DFT results

Within GGA-PBEsol, an atomically thin sheet of Mo2Se3Te3W (remark: doubtful: the cell and its end members may not have kept one structure) is found to have an enthalpy of mixing from the two-dimensional end members WSeTe and MoSeTe of the same structure type of -1.625 meV atom⁻¹.